Calculations on the (110) surface of FeCoNi3 [I4mm] (3.5 Å film) with DFT-r2SCAN yield a DOS within ~0.2 eV of EF of 1.001 states/eV per atom, a spin polarization near the Fermi level of -70.19 % and a largest atomic spin magnetic moment of 3.280 Bohr magnetons.
Calculations on a (101)-oriented surface of Al3Mn2Ni [P4/mmm] (8.0 Å thick layer) with DFT-PBEsol yield a DOS within ~0.2 eV of EF of 0.657 states/eV per atom, a spin polarization near the Fermi level of -19.28 % and a largest atomic spin magnetic moment of 3.367 Bohr magnetons.